First-principles data

| Crystal | Case | Functional | Remark | Result |
|---|---|---|---|---|
| bare Cu(110) | adsorbed product of the step NH3 → NH2* + H* (NH3 dissociates at a bond to H), coverage 0.93 per nm² | r2SCAN on r2SCAN+rVV10 geometries | the product may have lower forms | post-adsorption work function φ 4.34 eV |
| a 6-atom Zn cluster on bare TiN(100) | lowest flat-lying form | r2SCAN+rVV10 | - | min. d(Zn–Zn), intracluster 2.52 Å; distance to the nearest surface N atom 2.14 Å; sum of the Bader charges of the cluster atoms -0.11 e; ms of the cluster (Hirshfeld, net) 0.0 μB; cluster/support interaction energy with the isolated cluster kept at its adsorbed geometry (positive for attraction) 5.81 eV |